First-principles data

PET-OMat, by classical dynamics predicts that orthorhombic Zr$_{3}$NbMoMnGe$_{3}$ (Immm, #71) (element: Mn, temperature: 1400, vacancies: 4) (remark: an upper limit) has a log₁₀ D*(Mn) (value or upper bound, 1400 K, 4% Mn vacancies, uMLIP MD) of -7.79 cm²/s.